| Crystal | Case | Theory | Remark | Bond length C-F [Å] | Bond length C-C [Å] | Height above the adsorbate-free surface's top heavy atom [Å] |
|---|---|---|---|---|---|---|
| clean (0001) surface of β-Si3N4 | C atom (bonded to 2 F and C) of intact adsorbed hexafluorobutadiene, at a coverage of 0.67/nm² | r2SCAN+rVV10 | the surface is metastable, as it has a lower form; at best metastable, as a reacted form is lower | 1.30 | 1.32 | 3.3 |